Computed values

Q: What does band alignment (HSE06, as a correction to r2SCAN+rVV10) give for orthorhombic PbCu2SiS4 (110) (space group Pmn21) (against: CdTe)?
A: The HSE06 conduction band offset relative to CdTe for the most stable surface is 1.36 eV, the HSE06 valence band offset (hole barrier) from CdTe at the most stable surface is -0.78 eV and the lowest carrier injection barrier from CdTe calculated with the HSE06 hybrid functional is -0.78 eV.